Calculated properties

| compound | system | method | remark | result |
|---|---|---|---|---|
| antipolar Pbca HfO2 (011) slab in vacuum (8 cation layers) | top and bottom surfaces each with 3 H2O added per 72 Å², Miller indices of the 10.0 × 5.2 × 5.0 Å cell | LDA on r2SCAN+rVV10 geometries | not checked against measurements; sensitive to the arrangement of H | magnitude of the difference between its faces' vacuum levels 0.01 eV |
| free-standing (101) slab of tetragonal (P42/nmc) Hf0.5Zr0.5O2 with 5 cation layers | indexed with a = 3.6 Å, b = 3.6 Å, c = 5.2 Å, alternating Hf/Zr layers, coverage of 4 H2O per 45 Å² surface cell on each side | LDA on r2SCAN+rVV10 geometries | not checked against measurements; it may have no barrier to the lower form; sensitive to the arrangement of H; only metastable | magnitude of the difference between its faces' vacuum levels 0.02 eV |
| slab model of the orthorhombic Pca21 ZrO2 (100) surface (free-standing, 6 cation layers) | polar axis along c, 2 NH3 adsorbed on each surface per 26 Å² cell | HSE06 on r2SCAN+rVV10 geometries | not checked against measurements; sensitive to the arrangement of H | magnitude of the difference between its faces' vacuum levels 0.00 eV; change in ionisation energy from the bare film (from the bulk band edge, mean of both faces) -3.55 eV |